DFT results

[hybrid DFT (HSE06)] tetragonal ordered YIn0.25Ga0.75Al2 in I4/mmm, No. 139: density of states N(E) averaged over approximately E_F ± 0.4 eV = 0.295 states/eV per atom, ΔH_mix relative to YGaAl2 (P4/mmm) and YInAl2 (P4/mmm) = 2.730 meV per atom
[hybrid DFT (HSE06)] Mg2ScPd2 in P-3m1, Ag substituting for Mg, 1 in 12: density of states N(E) averaged over approximately E_F ± 0.4 eV = 0.430 states/eV per atom
[DFT (PBEsol)] tetragonal Ga2CoMn in I4/mmm, No. 139: density of states N(E) averaged over approximately E_F ± 0.4 eV = 0.678 states/eV per atom, maximum site-projected spin moment = 2.606 μ_B
[DFT (LDA)] monoclinic Pt2SnNbS8 in C2/m, No. 12: density of states N(E) averaged over approximately E_F ± 0.4 eV = 0.222 states/eV per atom
[DFT (PBEsol)] tetragonal AlCoTi in I4mm, No. 107: density of states N(E) averaged over approximately E_F ± 0.4 eV = 0.940 states/eV per atom
[DFT (PBEsol)] tetragonal Cu8GdYb3 in P-4m2, No. 115 (remark: 4f moments left out): density of states N(E) averaged over approximately E_F ± 0.4 eV = 0.695 states/eV per atom, spin polarization near the Fermi level = -15.39 %, maximum site-projected spin moment = 6.839 μ_B
[DFT (r2SCAN)] TaNbGe4 in C2/m: density of states N(E) averaged over approximately E_F ± 0.4 eV = 0.282 states/eV per atom
[optB88-vdW] monoclinic Au3Ni in C2/m, No. 12, Pd_Ni, 1 out of 8: density of states N(E) averaged over approximately E_F ± 0.4 eV = 0.688 states/eV per atom
[DFT (PBEsol)] Ni7Zn in Fm-3m: density of states N(E) averaged over approximately E_F ± 0.4 eV = 1.292 states/eV per atom, spin polarization near the Fermi level = -45.39 %, maximum site-projected spin moment = 0.525 μ_B
[hybrid DFT (HSE06)] rhombohedral Ta2NbV2C5 in R3m, No. 160: density of states N(E) averaged over approximately E_F ± 0.4 eV = 0.347 states/eV per atom
[revTPSS] rhombohedral MoSiC2 in R3m, No. 160 (remark: doubtful: the average over energy may be far from the value at the Fermi level itself, and can even change the other way): density of states N(E) averaged over approximately E_F ± 0.4 eV = 0.478 states/eV per atom
[DFT (r2SCAN)] hexagonal Ga4Nb5 in P6_3/mcm, No. 193: density of states N(E) averaged over approximately E_F ± 0.4 eV = 0.448 states/eV per atom